{"compound": "CH₃NCH₂_ads on cobalt (0001)", "method": "detailed balance with unit sticking on rev-vdW-DF2", "remark": "this method missed its lab check on binding energies", "log10(k_des/s⁻¹) at 200 °C": 2.2, "log10(k_des/s⁻¹) at 300 °C": 4.9, "log10(k_des/s⁻¹) at 400 °C": 6.8}
{"compound": "CH₂NH_ads on molybdenum (110)", "method": "detailed balance with unit sticking on optB88-vdW//rev-vdW-DF2", "remark": "the same calculation in rev-vdW-DF2 missed its lab check on binding energies", "log10(k_des/s⁻¹) at 200 °C": -9.4, "log10(k_des/s⁻¹) at 300 °C": -4.7, "log10(k_des/s⁻¹) at 400 °C": -1.4}
{"compound": "BCl₃_ads on tungsten (110)", "method": "detailed balance with unit sticking on RPBE//rev-vdW-DF2", "remark": "the same calculation in rev-vdW-DF2 missed its lab check on binding energies", "log10(k_des/s⁻¹) at 200 °C": 7.8, "log10(k_des/s⁻¹) at 300 °C": 9.3, "log10(k_des/s⁻¹) at 400 °C": 10.3}
{"compound": "AlH₂(CH₂CHCH₂) on Al/Co-terminated CoAl(110)", "method": "detailed balance with unit sticking on RPBE//rev-vdW-DF2", "remark": "the same calculation in rev-vdW-DF2 missed its lab check on binding energies; some starts fell apart, so it may be short-lived", "log10(k_des/s⁻¹) at 200 °C": -12.4, "log10(k_des/s⁻¹) at 300 °C": -7.4, "log10(k_des/s⁻¹) at 400 °C": -3.9}
{"compound": "Ru(PF3)5 adsorbed on Ru(0001)", "method": "detailed balance with unit sticking on optB88-vdW//rev-vdW-DF2", "remark": "the same calculation in rev-vdW-DF2 missed its lab check on binding energies", "log10(k_des/s⁻¹) at 200 °C": 10.8, "log10(k_des/s⁻¹) at 300 °C": 11.9, "log10(k_des/s⁻¹) at 400 °C": 12.7}
{"compound": "PH3 adsorbed on Rh(211)", "method": "detailed balance with unit sticking on r2SCAN+rVV10//rev-vdW-DF2", "remark": "the same calculation in rev-vdW-DF2 missed its lab check on binding energies; the slab's lower magnetic state isn't used", "log10(k_des/s⁻¹) at 200 °C": -4.4, "log10(k_des/s⁻¹) at 300 °C": -1.0, "log10(k_des/s⁻¹) at 400 °C": 1.4}
{"compound": "SiBr₃Cl adsorbed on the (110) facet of tetragonal-phase MoSi₂ terminated by molybdenum and silicon", "method": "detailed balance with unit sticking on r2SCAN+rVV10//rev-vdW-DF2", "remark": "the same calculation in rev-vdW-DF2 missed its lab check on binding energies", "log10(k_des/s⁻¹) at 200 °C": -7.1, "log10(k_des/s⁻¹) at 300 °C": -3.0, "log10(k_des/s⁻¹) at 400 °C": -0.1}
{"compound": "IrF4 adsorbed on Al/Ir-terminated IrAl(110)", "method": "detailed balance with unit sticking on RPBE//rev-vdW-DF2", "remark": "the same calculation in rev-vdW-DF2 missed its lab check on binding energies", "log10(k_des/s⁻¹) at 200 °C": -19.3, "log10(k_des/s⁻¹) at 300 °C": -12.7, "log10(k_des/s⁻¹) at 400 °C": -8.2}
{"compound": "cyclic fragment cyclo[CH₂CH₂CH₂CH₂CH₂CH₂CHCH] adsorbed on the θ-CuAl₂(001) surface with Al termination", "method": "detailed balance with unit sticking on rev-vdW-DF2", "remark": "this method missed its lab check on binding energies", "log10(k_des/s⁻¹) at 200 °C": 5.7, "log10(k_des/s⁻¹) at 300 °C": 7.9, "log10(k_des/s⁻¹) at 400 °C": 9.3}
{"compound": "surface-bound SiCl₄ on silicon-terminated NiSi₂(111)", "method": "detailed balance with unit sticking on optB88-vdW//rev-vdW-DF2", "remark": "the same calculation in rev-vdW-DF2 missed its lab check on binding energies", "log10(k_des/s⁻¹) at 200 °C": 10.8, "log10(k_des/s⁻¹) at 300 °C": 11.6, "log10(k_des/s⁻¹) at 400 °C": 12.1}
{"compound": "cyclo-[CH₂CH₂CH₂CH₂CH₂CH₂] on Al-terminated Al₃Ti(110)", "method": "detailed balance with unit sticking on r2SCAN+rVV10//rev-vdW-DF2", "remark": "the same calculation in rev-vdW-DF2 missed its lab check on binding energies", "log10(k_des/s⁻¹) at 200 °C": 11.5, "log10(k_des/s⁻¹) at 300 °C": 12.1, "log10(k_des/s⁻¹) at 400 °C": 12.4}
{"compound": "Al(CH2CHCH2)I2 adsorbed on Al/Rh-terminated RhAl(110)", "method": "detailed balance with unit sticking on r2SCAN+rVV10//rev-vdW-DF2", "remark": "the same calculation in rev-vdW-DF2 missed its lab check on binding energies; some starts fell apart, so it may be short-lived", "log10(k_des/s⁻¹) at 200 °C": -21.4, "log10(k_des/s⁻¹) at 300 °C": -14.4, "log10(k_des/s⁻¹) at 400 °C": -9.5}